Calculated properties

At the HSE06 on r2SCAN geometries level, an O atom (bonded to 2 In and 2 Zn; 3.61 Å from the defect) at interstitial H (charge -1; as a hydroxyl; nearest metals Ga at 2.5 Å, In at 2.7 Å, Zn at 3.0 Å, In at 3.4 Å and In at 3.5 Å) in amorphous InGaZnO4 generated with a cooling rate of 270 K/ps (remark: such values missed their lab check; a learned potential made the glass; it may ionize in a larger cell; metals trap two of the electrons, and in HSE06 such forms are almost never as stable as charge +1) shows a ¹⁷O quadrupole coupling C_Q (eQV_zz/h) of -1.27 MHz.
According to HSE06 on r2SCAN geometries, an O atom (neighbours Ga at 1.93 Å (which has 5 O), In at 2.18 Å (6 O), In at 2.19 Å (7 O), In at 2.36 Å (6 O); 2.48 Å from the defect) at interstitial H (charge -1; as H on metal; nearest metals Ga at 1.7 Å, In at 2.0 Å, Ga at 2.7 Å, In at 3.3 Å and In at 3.3 Å) in a-In-Ga-O (cation ratio In:Ga = 1:1) (remark: such values missed their lab check; a learned potential made the glass; usually not the lowest form at this charge; the sign means little, as η is near 1) has a ¹⁷O quadrupole coupling C_Q (eQV_zz/h) of -1.73 MHz and an asymmetry parameter η of the electric field gradient tensor of 0.83.